First-principles data

BEEF-vdW predicts that MgZrRuRh intermetallic (space group F-43m) has a density of states within about 0.4 eV of the Fermi level of 0.550 states/eV per atom.
DFT-LDA predicts that Ba2AsTaO6 (space group Fm-3m) has a bulk modulus of 165 GPa.
r2SCAN meta-GGA predicts that Mg3Y3Au2Cu intermetallic (space group P-62m) (ε_biax = +1.2% in the (11-20) plane) has a volume of 22 Å³/atom.
MACE-MPA-0 (machine-learned potential) gives BiCu2NdO2Se2 (space group P4mm) a lowest optical phonon at the zone centre (negative if imaginary) of 40.47 cm⁻¹.
r2SCAN meta-GGA predicts that the niobium cobalt boride NbCo4B2 (space group Cmmm) (FM spin arrangement) (remark: doubtful: it includes the strain energy of another functional's geometry) has a formation energy of -0.3 eV/atom.
r2SCAN meta-GGA predicts that CuK2C2O6 (space group Fdd2) (under 9 GPa) has a net magnetic moment of 0.1 μB/atom.
HSE06 hybrid DFT gives Ir3Ni3Ge2Si2 (space group Cm) (remark: doubtful: it includes the strain energy of another functional's geometry) a formation energy of -0.3 eV/atom.
r2SCAN+rVV10 predicts that Al4InPSb4 (space group I-4) (under 1 GPa) has a hole mass (harmonic mean over directions) of 0.248 m_e.